First-principles data

| crystal | space group | system | method | remark | ⁹¹Zr dipolar hyperfine term T (A∥ = a$_{iso}$ + 2T) [MHz] |
|---|---|---|---|---|---|
| HfZrO4 | Pc | Sb on Hf's site, polar orthorhombic phase, Hf and Zr in alternate (001) planes, charge -2, spin 1/2, about C1 symmetry, nucleus: Zr with 7 O at 2.08 to 2.29 Å, 3.33 Å from the atom with the most spin | HSE06 | hardly checked against measurements for such a metal; this charge is never the stable one; a lower, rearranged state exists; the orbital term is left out, and may be large; the isotropic part lacks core polarization | -8.90 |
| monoclinic ZrO2 | P21/c | vacancy of O next to a vacancy of O, charge -1, spin 1/2, on the O site with 4 Zr at a mean 2.21 Å and the O site with 4 Zr at a mean 2.21 Å, about Ci symmetry, nucleus: Zr with 5 O at 2.06 to 2.26 Å, with the most spin, mean of 2 alike | DD-PBE0 on HSE06 geometries | hardly checked against measurements for such a metal; the orbital term is left out, and may be large; the isotropic part lacks core polarization | 7.67 |